DFT results

low-density non-crystalline InGaZnO4 (mass density 4.75 g/cm³), O atom (bonded to 2 In and 1 Zn; 3.60 Å from the defect) at an O vacancy holding one H (charge +1; as H on metal; the missing O was bonded to 1 In, 1 Ga and 2 Zn; nearest metals Zn at 1.7 Å, Zn at 1.9 Å, Ga at 2.2 Å, In at 2.5 Å and Zn at 3.1 Å) by r²SCAN (remark: such values missed their lab check; a learned potential made the glass) → quadrupole coupling C_Q of ¹⁷O -5.37 MHz, field-gradient asymmetry η 0.78